DFT results

r2SCAN with spin–orbit coupling gives Na₂LiB₅P₂O₁₄ [No. 11] a valence spin splitting of 0.00 meV, a valence spin splitting coefficient α of 0.00 eV Å, a conduction spin splitting of 0.00 meV and a conduction spin splitting coefficient α of 0.00 eV Å.
r2SCAN with spin–orbit coupling gives SrBi₂S₄ [No. 63] a valence spin splitting of 0.00 meV, a valence spin splitting coefficient α of 0.00 eV Å, a conduction spin splitting of 0.00 meV and a conduction spin splitting coefficient α of 0.00 eV Å.
r2SCAN with spin–orbit coupling gives FrBi₂Cl₇ [No. 65] a valence spin splitting of 0.00 meV, a valence spin splitting coefficient α of 0.00 eV Å, a conduction spin splitting of 0.00 meV and a conduction spin splitting coefficient α of 0.00 eV Å.
r2SCAN with spin–orbit coupling predicts that K3AtBr2 [P-3m1] has a valence spin splitting of 0.00 meV, a valence spin splitting coefficient α of 0.00 eV Å, a conduction spin splitting of 0.00 meV and a conduction spin splitting coefficient α of 0.00 eV Å.
r2SCAN with spin–orbit coupling gives LiHgI₃ [No. 36] a valence spin splitting of 0.00 meV, a valence spin splitting coefficient α of 0.09 eV Å, a conduction spin splitting of 0.00 meV and a conduction spin splitting coefficient α of 0.08 eV Å.
r2SCAN with spin–orbit coupling gives C₁₈H₉BO₃ [No. 15] a valence spin splitting of 0.00 meV, a valence spin splitting coefficient α of 0.00 eV Å, a conduction spin splitting of 0.00 meV and a conduction spin splitting coefficient α of 0.00 eV Å.
r2SCAN with spin–orbit coupling predicts that Ba₃PbZr₂O₉ [No. 164] has a valence spin splitting of 0.00 meV, a valence spin splitting coefficient α of 0.00 eV Å, a conduction spin splitting of 0.00 meV and a conduction spin splitting coefficient α of 0.00 eV Å.
r2SCAN with spin–orbit coupling predicts that Na2PtCl2F4 [C2/m] has a valence spin splitting of 0.00 meV, a valence spin splitting coefficient α of 0.00 eV Å, a conduction spin splitting of 0.00 meV and a conduction spin splitting coefficient α of 0.00 eV Å.
r2SCAN with spin–orbit coupling predicts that Sr2SiO4 [P21/m] has a valence spin splitting of 0.00 meV, a valence spin splitting coefficient α of 0.00 eV Å, a conduction spin splitting of 0.00 meV and a conduction spin splitting coefficient α of 0.00 eV Å.
r2SCAN with spin–orbit coupling predicts that Nb₂FeNiSn₂ [No. 122] has a valence spin splitting of 18 meV and a conduction spin splitting of 0.00 meV.
r2SCAN with spin–orbit coupling gives PdIn₆Ga₂O₈ [No. 225] a valence spin splitting of 0.00 meV, a valence spin splitting coefficient α of 0.00 eV Å, a conduction spin splitting of 0.00 meV and a conduction spin splitting coefficient α of 0.00 eV Å.
r2SCAN with spin–orbit coupling gives PaO(OH)Se [P21/m] a valence spin splitting of 0.00 meV, a valence spin splitting coefficient α of 0.00 eV Å, a conduction spin splitting of 0.00 meV and a conduction spin splitting coefficient α of 0.00 eV Å.
r2SCAN with spin–orbit coupling gives AlPSe4 [P-42c] a valence spin splitting of 0.00 meV and a conduction spin splitting of 0.00 meV.
r2SCAN with spin–orbit coupling predicts that Rb₃NiH₅ [No. 127] has a valence spin splitting of 0.00 meV, a valence spin splitting coefficient α of 0.00 eV Å, a conduction spin splitting of 0.00 meV and a conduction spin splitting coefficient α of 0.00 eV Å.
r2SCAN with spin–orbit coupling gives LaAc(BO₃)₂ [No. 15] a valence spin splitting of 0.00 meV, a valence spin splitting coefficient α of 0.00 eV Å, a conduction spin splitting of 0.00 meV and a conduction spin splitting coefficient α of 0.00 eV Å.
r2SCAN with spin–orbit coupling predicts that Li₂PbGeSe₄ [No. 121] has a valence spin splitting of 0.00 meV, a valence spin splitting coefficient α of 0.10 eV Å and a conduction spin splitting of 1100 meV.
r2SCAN with spin–orbit coupling gives YPtF₇ [No. 14] a valence spin splitting of 0.00 meV, a valence spin splitting coefficient α of 0.00 eV Å, a conduction spin splitting of 0.00 meV and a conduction spin splitting coefficient α of 0.00 eV Å.
r2SCAN with spin–orbit coupling gives Li₂Ba₄Cd₃P₆ [No. 63] a valence spin splitting of 0.00 meV, a valence spin splitting coefficient α of 0.00 eV Å, a conduction spin splitting of 0.00 meV and a conduction spin splitting coefficient α of 0.00 eV Å.
r2SCAN with spin–orbit coupling predicts that C20H24BrNO3 [P1] has a valence spin splitting of 0.00 meV and a conduction spin splitting of 0.00 meV.
r2SCAN with spin–orbit coupling gives RbK3Sb2O5 [Cm] a valence spin splitting of 0.00 meV and a conduction spin splitting of 43 meV.
r2SCAN with spin–orbit coupling predicts that PbPtO₄ [No. 12] has a valence spin splitting of 0.00 meV, a valence spin splitting coefficient α of 0.00 eV Å, a conduction spin splitting of 0.00 meV and a conduction spin splitting coefficient α of 0.00 eV Å.
r2SCAN with spin–orbit coupling predicts that La2SiO5 [C2/c] has a valence spin splitting of 0.00 meV, a valence spin splitting coefficient α of 0.00 eV Å, a conduction spin splitting of 0.00 meV and a conduction spin splitting coefficient α of 0.00 eV Å.
r2SCAN with spin–orbit coupling predicts that AgSbOS [No. 57] has a valence spin splitting of 0.00 meV, a valence spin splitting coefficient α of 0.00 eV Å, a conduction spin splitting of 0.00 meV and a conduction spin splitting coefficient α of 0.00 eV Å.
r2SCAN with spin–orbit coupling predicts that KBi [P21/c] has a valence spin splitting of 0.00 meV, a valence spin splitting coefficient α of 0.00 eV Å, a conduction spin splitting of 0.00 meV and a conduction spin splitting coefficient α of 0.00 eV Å.
r2SCAN with spin–orbit coupling gives Sn2Se3 [Pnma] a valence spin splitting of 0.00 meV, a valence spin splitting coefficient α of 0.00 eV Å, a conduction spin splitting of 0.00 meV and a conduction spin splitting coefficient α of 0.00 eV Å.
r2SCAN with spin–orbit coupling gives Ce₄HfO₁₀ [No. 166] a valence spin splitting of 0.00 meV, a valence spin splitting coefficient α of 0.00 eV Å, a conduction spin splitting of 0.00 meV and a conduction spin splitting coefficient α of 0.00 eV Å.
r2SCAN with spin–orbit coupling predicts that Cs3TlTe4 [Immm] has a valence spin splitting of 0.00 meV, a valence spin splitting coefficient α of 0.00 eV Å, a conduction spin splitting of 0.00 meV and a conduction spin splitting coefficient α of 0.00 eV Å.
r2SCAN with spin–orbit coupling predicts that CsBiCdTe3 [Cmcm] has a valence spin splitting of 0.00 meV, a valence spin splitting coefficient α of 0.00 eV Å, a conduction spin splitting of 0.00 meV and a conduction spin splitting coefficient α of 0.00 eV Å.
r2SCAN with spin–orbit coupling predicts that Na₃LiTl₄Br₈ [No. 166] has a valence spin splitting of 0.00 meV, a valence spin splitting coefficient α of 0.00 eV Å, a conduction spin splitting of 0.00 meV and a conduction spin splitting coefficient α of 0.00 eV Å.
r2SCAN with spin–orbit coupling predicts that LiSrAgGeS₄ [No. 82] has a valence spin splitting of 0.00 meV and a conduction spin splitting of 0.00 meV.
r2SCAN with spin–orbit coupling predicts that K₂CuTaS₄ [No. 70] has a valence spin splitting of 0.00 meV, a valence spin splitting coefficient α of 0.00 eV Å, a conduction spin splitting of 0.00 meV and a conduction spin splitting coefficient α of 0.00 eV Å.
r2SCAN with spin–orbit coupling predicts that K₂PbHfTe₄ [No. 10] has a valence spin splitting of 0.00 meV, a valence spin splitting coefficient α of 0.00 eV Å, a conduction spin splitting of 0.00 meV and a conduction spin splitting coefficient α of 0.00 eV Å.